1. InGaZnO₄ in a low-density amorphous state at 4.75 g/cm³, Zn atom (bonded to 3 O at 1.80 to 2.14 Å), no defects, quench #7: HSE06 on r2SCAN geometries (remark: such values missed their lab check; a learned potential made the glass) zinc-67 quadrupolar coupling C_Q -55.2 MHz
2. amorphous gallium zinc oxide with an atomic Ga:Zn ratio of 1:5, Zn atom (bonded to 3 O; to 4 O without the defect; 3.64 Å from the defect) at interstitial H (charge -1; as a hydroxyl; nearest metals Zn at 2.4 Å, Zn at 2.4 Å, Zn at 2.6 Å, Zn at 2.6 Å and Zn at 3.3 Å): HSE06 on r2SCAN geometries (remark: such values missed their lab check; a learned potential made the glass; it may ionize in a larger cell; metals trap two of the electrons, and in HSE06 such forms are almost never as stable as charge +1; includes a lasting rearrangement of the glass) zinc-67 quadrupolar coupling C_Q 20.3 MHz
3. amorphous In-Ga-Zn oxide (In:Ga:Zn = 1:2:1), Zn atom (bonded to 5 O; 3.92 Å from the defect) at interstitial H (charge +1; as a hydroxyl; nearest metals Zn at 2.4 Å, Ga at 2.4 Å, In at 2.4 Å, Ga at 2.8 Å and In at 2.8 Å): LAK on r2SCAN geometries (remark: such values missed their lab check; a learned potential made the glass) zinc-67 quadrupolar coupling C_Q -17.0 MHz
4. amorphous indium zinc oxide with an atomic In:Zn ratio of 1:3, Zn atom (bonded to 4 O; 3.78 Å from the defect) at an O vacancy holding one H (charge +1; as H on metal; the missing O was bonded to 1 In and 3 Zn; nearest metals Zn at 2.0 Å, Zn at 2.0 Å, In at 2.4 Å, Zn at 2.4 Å and Zn at 3.2 Å): LAK on r2SCAN geometries (remark: such values missed their lab check; a learned potential made the glass) zinc-67 quadrupolar coupling C_Q -12.6 MHz